At the DFT-r2SCAN level, Te substituting for As (next to 3 Al and 1 In) in In5Al3As2Sb6 [Pm] (1 in 4) (remark: doubtful) shows a substitution energy E$_{sub}$ of 0.57 eV.